Calculated properties

* Ta2Nb5 (space group I4/mmm): GGA-PBEsol K_0 189 GPa
* (110) GaMn2Zn surface (space group Fm-3m, No. 225), 6.2 Å thick film: r²SCAN net magnetization 2.02 Bohr magnetons per atom
* (110) CuGaPt4 surface (space group C2/m, No. 12), 10.8 Å thick film: GGA-PBEsol vacuum work function 4.98 eV
* (010) NbPd2Si2W surface (space group P2_1/m, No. 11), 5.5 Å thick film: vdW-DF-cx vacuum work function 4.45 eV
* Ge2Ni2PdPt (space group P4mm, No. 99), Ga atom occupying a Ge lattice site (next to 4 Ni, 1 Pd and 4 Pt), substituted fraction x = 1/8: TM (remark: doubtful: it includes the strain energy of another functional's geometry) substitutional energy -0.21 eV
* (101) Ge2Si surface (space group I4_1/amd, No. 141), 7.7-Å-thick slab passivated with hydrogen: HSE06@PBE calculated lowest direct band-gap energy E_dir 2.022 eV
* Pt8ZnCd5Al2 (space group Amm2): GGA-PBEsol electronic density of states near the Fermi level (within about 0.4 eV) 0.249 states/eV per atom, highest zone-center phonon frequency of the computed cell 277.7 cm⁻¹, mixing enthalpy with respect to I4/mmm Pt4Zn3Al and I4/mmm Pt4Cd3Al 26.21 meV atom⁻¹
* CaO4Ti2 (space group Cmcm, No. 63), Fe atom occupying a Ti lattice site, substituted fraction x = 1/12: r²SCAN electronic density of states near the Fermi level (within about 0.4 eV) 0.344 states/eV per atom, degree of spin polarisation around E_F -32.95 %, net spin magnetic moment per cell 2.006 μ_B, maximum spin magnetic moment on a single atom 3.389 μ_B